Computed values

- β-gallia, rhodium-on-gallium substitution, octahedral Ga site, neutral: PBEsol Rh–O distance to the 4 nearest O neighbors 2.02 Å, longitudinal force constant Φ_L(Rh–O) for the 4 O atoms nearest to Rh 10.1 eV/Å², Rh–O distance (5th to 6th nearest O atoms) 2.05 Å, k_stretch(Rh–O) for the 5th–6th nearest O 8.0 eV/Å²
- CuAu-I ordered InGaAs₂, hydrogen–tin defect pair (Hᵢ–Sn_In), In and Ga in alternate (001) planes (the real alloy is mostly random), charge 0, Cs symmetry, local vibrational mode: the highest of 3, mainly a stretch of Sn-H: r²SCAN harmonic vibrational frequency 1436 cm^-1, harmonic frequency calculated in the 64-atom host supercell with one k-point 1462 cm^-1, harmonic wavenumber with deuterium substituted for the hydrogen atom of the defect 1018 cm^-1
- alpha-aluminium oxide (R3̄c), technetium-on-aluminum substitution, charge +1, spin 3/2, about C3 symmetry, nucleus: Tc with 6 O at 1.96 to 2.00 Å, part of the defect and with the most spin: HSE06 (remark: not checked against measurements) e²qQ/h of ⁹⁹Tc -2.45 MHz, EFG asymmetry parameter η 0.00
- amorphous 2:1:3 indium-gallium-zinc oxide, Zn atom (bonded to 4 O; 2.91 Å from the defect) at interstitial H (charge -1; as a hydroxyl; nearest metals Zn at 2.3 Å, Zn at 2.4 Å, Ga at 2.7 Å, Zn at 2.9 Å and Ga at 3.0 Å): r²SCAN (remark: not checked against measurements; a learned potential made the glass; it may ionize in a larger cell; metals trap two of the electrons, and in HSE06 such forms are almost never as stable as charge +1; without the cell's charged background, about 0.2 eV higher per unit of positive charge; with the core hole its sign may differ) initial-state Zn 1s core-level binding energy shift relative to the Zn average in the defect-free film -0.51 eV, initial-state Zn 1s core-level binding energy shift relative to the same atom in the defect-free structure -0.09 eV
- SiC (silicon carbide) (P6₃mc), S_C at the C core of the basal-plane 90° Shockley partial dislocation, 4H polytype, Burgers vector 1/3⟨1-100⟩, line along ⟨11-20⟩, glide plane (0001), core structure: glide set, with the single-period reconstruction, one defect per 12.3 Å of line: r²SCAN (remark: not checked against measurements) +1/0 charge-state transition energy at the dislocation core, referenced to the bulk valence band edge 1.48 eV, bulk defect level (+2/+1) above E_v 2.11 eV, bulk defect level (+1/0) above E_v 2.38 eV
- NH₂/NH₃-terminated GaN(0001) (3:1 ratio, one ligand on every top Ga), etch step *Ga + *NH2 + HBr(g) → *Ga-Br + NH3(g) (HBr turning NH2 into NH3), 1.05 nm² cell: ωB97M-V//r2SCAN+rVV10 (remark: not checked against measurements; a higher saddle may lie on the way; the polar slab has an unscreened field; the saddle covers only a later part of the step; the saddle may be that of another motion) barrier height measured from the initial state of the reaction path 1.18 eV, transition state energy with respect to the separated reactants 0.22 eV
- NiSi₂ (nickel disilicide) (Fm3̄m), neutral nickel-site vacancy: r²SCAN (remark: not checked against measurements) formation energy relative to bulk Ni 2.50 eV
- unsupported 6-cation-layer Hf₀.₅Zr₀.₅O₂ (1̄11) slab cleaved from the monoclinic P21/c phase, Hf and Zr in alternate planes, bare, doped with 1 Be for Hf and 1 O vacancy per 44 Å² cell, dopants in the outermost cation layer: one-shot HSE06 on r2SCAN+rVV10 orbitals and geometries (remark: the same calculation in r2SCAN+rVV10 missed its lab check) Be segregation energy relative to the film center, negative when favorable -1.974 eV per Be
- MgO (magnesia) (Fm3̄m), platinum-on-magnesium substitution, charge +1, spin 1/2, about D4h symmetry, nucleus: Mg with 6 O at 2.07 to 2.18 Å, 4.24 Å from the atom with the most spin, mean of 4 alike: r2SCAN on HSE06 geometries (remark: the isotropic part lacks core polarization) A_iso(²⁵Mg) -0.53 MHz, ²⁵Mg axial hyperfine parameter b (A∥ = a + 2b) -0.10 MHz
- dissociation of adsorbed MoI₄ into adsorbed MoI₃ and I on C₂H₅-precovered Mo(110) (3.6 C₂H₅ per nm²), 1.12 nm² cell: RPBE//rev-vdW-DF2 (remark: an adsorbed state may be short-lived; it may split as it lands; the barrier may be too high, as the path starts above the reactants' lowest state; the saddle has no imaginary mode on a rigid slab; the layer rearranges into a higher form than its reference, and a lower one may exist) E_TS − E_IS, with the adsorbed reactant as initial state 0.21 eV
- a-HfSiO₄, reaction Hf-O + H2S → Hf-SH + H-O of one molecule with one Hf-O bond, at one 2.06 Å bond picked as typical, with the attacked Hf bonded to 6 O, and the leaving O to 3 Hf at angles of 111° and 115° to the bond: r2SCAN on r2SCAN+rVV10 geometries (remark: barely checked against measurements; a learned potential made the glass; other bonds change too; probably about 0.2 eV too low, to judge by coupled cluster on molecules; the search is unsure in glasses with a metal; the attacked bond doesn't fully break) saddle-point energy (isolated molecule + pristine glass taken as zero) 1.88 eV, barrier to reaction from the molecule's energetically most favourable state beside the bond 0.69 eV
- amorphous gallium-zinc oxide (5:1 Ga:Zn), O atom (neighbours Ga at 1.88 Å (which has 4 O), Ga at 1.90 Å (3 O), Zn at 2.03 Å (4 O), Ga at 2.21 Å (5 O); 2.71 Å from the defect) at interstitial H (charge -1; as H on metal; nearest metals Ga at 1.5 Å, Ga at 2.7 Å, Ga at 2.8 Å, Ga at 3.2 Å and Zn at 3.4 Å): r2SCAN ΔSCF (remark: not checked against measurements; a learned potential made the glass; usually not the lowest form at this charge; without the cell's charged background, about 0.2 eV higher per unit of positive charge) O 1s core-level shift (CLS) from the mean O binding energy in the pristine film 0.55 eV
- an O vacancy near the interface of SiO2 on Si(001) (model 3), 5.7 Å into the amorphous SiO2 from interface 1, total charge 0, reaction: Si-Si + NH3 → Si-NH2 + H-Si: r2SCAN + transition-state theory with a kT/h prefactor (remark: one path at one site in one model; an end point may not be fully relaxed; may include a change elsewhere in the stack; more than one step, with one saddle converged; the path dips below its start; not checked against measurements) order of magnitude, log10(k/s⁻¹), of the forward rate with zero-point vibrational energy correction at 125 °C -0.9, order of magnitude, log10(k/s⁻¹), of the forward rate with zero-point vibrational energy correction at 400 °C 5.0
- α-PbO2-type TiO2 with 1 La for Ti and 1 V for Ti in 16 formula units, lowest arrangement found, stress-free: HSE06 on r2SCAN+rVV10 geometries (remark: the same calculation in r2SCAN+rVV10 missed its lab check; the rutile cell is partly reconstructed; the rutile cell can't hold a distortion that may lower it; the α-PbO2-type cell is partly reconstructed; these methods wrongly put other TiO2 phases below rutile; the α-PbO2-type cell's phonons weren't tested) ΔE vs. rutile -32.2 meV per formula unit
- one Al adatom on the Cu(110) surface biaxially compressed by 1.5%: r2SCAN+rVV10 (remark: this method missed its lab check on metal adatoms) adatom adsorption energy, E_ads = E(slab+atom) − E(slab) − E(atom) -4.096 eV
- amorphous indium-gallium oxide (1:5 In:Ga), Ga atom (bonded to 4 O; 3.07 Å from the defect) at an O vacancy (charge 0; the missing O was bonded to 4 Ga; nearest metals Ga at 1.9 Å, Ga at 1.9 Å, Ga at 2.4 Å, Ga at 2.8 Å and Ga at 3.1 Å): r²SCAN (remark: such values missed their lab check; a learned potential made the glass; includes a lasting rearrangement of the glass; the sign means little, as η is near 1) ⁷¹Ga quadrupolar coupling constant C_Q 19.6 MHz, EFG asymmetry parameter η 0.99